DFT results

Crystal	Symmetry	Case	Functional	Remark	Result
orthorhombic MgVO3	Cmcm	In atom occupying a Mg lattice site (In_Mg), 1 in 6	GGA-PBEsol	-	total spin magnetic moment of the cell 6.927 μ_B; highest spin moment of any atom 0.846 μ_B
orthorhombic Ag2GeS3	Imm2	(100) face, 7.6 Å film	WC	-	ionization energy 5.70 eV
monoclinic Cu3Ag3Sn2Sb2	Pm	-	AM05	doubtful: it includes the strain energy of another functional's geometry	enthalpy of formation 0.06 eV per atom
monoclinic La2Au7Al3	P2/m	neutral B at an interstitial site (B_i), 24-atom cell	GGA-PBEsol	-	density of states within about 0.4 eV of the Fermi energy 0.398 states/eV per atom
rhombohedral IrSF	R3m	I atom occupying a S lattice site (I_S), 1 in 16	SevenNet-l3i5+D3(BJ) (machine-learned potential)	-	substitution energy 1.21 eV
D022 tantalum trialuminide	-	Ni atom occupying a Ta lattice site (Ni_Ta), 1 in 9	r2SCAN-L	doubtful: it includes the strain energy of another functional's geometry	substitution energy 1.06 eV
Sn3Si5	I-42m	Sb substituting for Sn (site 2 of 2), 1 in 15	HSE	-	calculated maximum gap around the Fermi energy 0.916 eV; calculated E_LUMO − E_HOMO 0.000 eV
beta′-Mg9Si5	-	Ni atom occupying a Mg lattice site (Ni_Mg) (11-fold site), 1 in 18	r²SCAN	-	lattice parameter a 7.148 Å; c lattice constant 12.02 Å; mean dopant-site bond length (CN = 11) 2.989 Å; lattice volume change on a per-atom basis -0.833 %
cubic CoAgAl2	Fm-3m	(110) face, 4.2 Å film	PET-OMat-S (machine-learned potential)	-	surface energy γ 0.98 J/m²
monoclinic CdSn5Se6	C2/m	(010) face, 18.8 Å film	LDA	-	WF 4.64 eV
triclinic Hf2Pt3Se5Te5	P1	neutral Li at an interstitial site (Li_i), 30-atom cell	HSE06+D3(BJ)	-	density of states within about 0.4 eV of the Fermi energy 0.261 states/eV per atom
Ru2Rh3Pt4	C2/m	(100) surface, 10.9 Å film	r²SCAN	-	surface energy γ 2.91 J/m²
trigonal Ru3Rh2Co5	P3m1	Au atom occupying a Co lattice site (Au_Co) (site 3 of 5), 20% Au	r²SCAN	doubtful: two programs disagree under PBEsol	density of states within about 0.4 eV of the Fermi energy 1.069 states/eV per atom; total spin magnetic moment of the cell 8.007 μ_B
tetragonal FeCo2PtN	P4/mmm	neutral H at an interstitial site (H_i), 30-atom cell	r²SCAN	-	maximum host-atom displacement 0.022 Å
tetragonal Ni2CuAl	I-4m2	(100) face, 3.6 Å film	MGGAC	-	WF 4.57 eV
triclinic Y3CuO6	P-1	(110) face, 11.5 Å film	PBEsol+U	doubtful: it includes the strain energy of another functional's geometry	surface energy γ 1.21 J/m²